GeSi₅ (P6₃mc), neutral Ge on the Si site (site 2 of 5), 48-atom host supercell, Ge-rich regime by HSE06 hybrid DFT (remark: doubtful: it includes the strain energy of another functional's geometry) => ΔE_f 0.0 eV
HfGeO₄ (I4₁/amd) by DFT-LDA (remark: doubtful: it includes the strain energy of another functional's geometry) => ΔE_f -3.0 eV atom⁻¹
Cu₂RuTa (I4/mmm), Mo atom occupying a Ru lattice site, site fraction 1/9 by r2SCAN meta-GGA => lattice constant a 3.643 Å, c lattice constant 8.186 Å, avg. dopant–NN distance (12 neighbors) 2.696 Å, volume change per atom 0.452 %
Y2Ag2Sn (P4/mbm), (100) surface, 3.8 Å film by HSE06 hybrid DFT => N(E) within ~0.2 eV of E_F 0.560 states/eV per atom
TaMoSe4, Sb substituting for Se (next to 3 Ta) in a sheet, 1 in 24 by r²SCAN+SOC (remark: doubtful: it includes the strain energy of another functional's geometry) => substitutional energy 2.4 eV
AlAgSiTe₄ (I4̄), neutral Te on the Ag site, supercell size: 35 atoms by DFT-LDA => calculated electronic gap between occupied and empty levels 0.000 eV
In₃Sc₆Cd₂Mg (C2/m) by PET-MAD-S 1.6 (machine-learned potential) => ΔE_f -0.4 eV atom⁻¹
Al₃Co (P3̄m1), neutral vacancy on the Al sublattice (3-fold site), supercell size: 36 atoms by PBEsol+DMFT => maximum long-time d-shell magnetic moment in the paramagnetic phase 0.391 μB, max. instantaneous d moment 1.427 μB